Computed values

bare Ru(0001), surface Ru atom (bonded to H and 9 Ru, and to Cl of the adsorbate; 0.1 Å above the adsorbate-free surface's top heavy atom) beside the adsorbed product of the step SiH2Cl* → SiH2* + Cl* (earlier: SiH2Cl2 dissociates at its bond to Cl), coverage 0.99 per nm² | r2SCAN ΔSCF on r2SCAN+rVV10 geometries (remark: its lab check passed, but had no case like this; two H had left the Si atom beforehand, which the equation doesn't show; the product may have lower forms) | binding energy Eb of the ruthenium 3d5/2 level with respect to the Fermi energy after calibration to one experimental line 279.80 eV | EB(Ru 3d5/2) − EB(substrate Ru 3d5/2) -0.20 eV | Ru 3d5/2 XPS shift due to initial-state effects, measured from the substrate's own peak -0.14 eV | final-state (screening) contribution to the Ru 3d5/2 binding energy shift from the substrate line -0.06 eV